DFT results

formula & space group & functional & enthalpy of formation [eV/atom] & expt. \\
\hline
Ta2W2As & P4/nmm & r²SCAN & -0.2 & - \\
CsCu7Sn8 & P-3m1 & r2SCAN+rVV10 & 0.0 & - \\
molybdenum trioxide & Pc & r²SCAN & -2.0 & MoO3 (phase not stated): formation enthalpy = -745.6 kJ/mol (298 K, nonstoichiometric compound) \\
PdAg24S7Br8 & P-1 & r2SCANh & -0.2 & - \\
Cs3B4C32 & P2/m & r²SCAN & -0.1 & - \\
Ni2AsTe2 & P6_3/mmc & r²SCAN & -0.3 & - \\
Ga4Ni2K & P4/mmm & r²SCAN & -0.1 & - \\
Ta4LiSe8 & P6_3/mmc & r2SCAN+rVV10 & -1.0 & - \\
BP & R3m & HSE & -0.5 & BP (cubic, F-43m): formation enthalpy = -27.6 kcal/mol (298 K) \\
In17Ir4La19 & P4/m & r²SCAN & -0.7 & - \\
Sn5In2Zn5N12 & Cm & r2SCAN+rVV10 & -0.1 & - \\
Bi6Co5Zr6 & P-4m2 & r²SCAN & -0.4 & - \\
RhMnGe & Pnma & r²SCAN & -0.5 & - \\
AlCoO3 & R3c & PBE0 & -2.2 & - \\
HgAuK2C8 & P-6m2 & r²SCAN & -0.1 & - \\
HgFe6Mn & P4/nmm & r²SCAN & 0.1 & - \\
HfIn2O3 & Pnma & r2SCAN+rVV10 & -2.2 & - \\
Zr11Hf24Bi2Ge11O96 & C2 & r²SCAN & -3.2 & - \\
CuMgLa & P-62m & r²SCAN & -0.2 & - \\
Nb4Tl5Se8 & Pm & r2SCAN+rVV10 & -0.8 & - \\
tantalum pentoxide & C222_1 & r²SCAN & -3.1 & Ta2O5 (phase not stated): formation enthalpy = -489 kcal/mol (298 K) \\
HfAl4C4 & R-3m & r²SCAN & -0.4 & - \\
Th3GaIn2CsTe3 & C2/m & r2SCAN+rVV10 & -1.0 & - \\
PdPbO3 & R-3 & HSE06+D3 & -0.6 & - \\
Al7Ag8LaO16 & R-3m & r²SCAN & -2.1 & - \\
Ta3Y2Ge4 & Pnma & r²SCAN & -0.7 & - \\
Al2Ru2Sc & I4/mmm & r²SCAN & -0.7 & - \\
NaGeTaO5 & C2/c & B3LYP & -2.5 & - \\
Al3CdAuPd3Ni & Amm2 & r²SCAN & -0.7 & - \\
CaCo2O4 & P2/m & r2SCAN+rVV10 & -1.9 & - \\
BaCaTe2 & Fd-3m & r2SCAN+rVV10 & -2.0 & - \\
ZnK2S2 & Ibam & HSE & -1.2 & - \\